Computed values

Compound & Space group & Case & Method & Remark & Result \\
\hline
Tl$_4$TiSnF$_{12}$ & P$\bar{3}$m1 & - & DFT (PBE) & doubtful: it includes the strain energy of another functional's geometry & formation energy -2.50 eV/atom \\
CoNiAl$_2$ & P4/mmm & under +4.5% shear between [100] and [001] & DFT (PBEsol) & - & magnetization M 0.12 μ_B/atom \\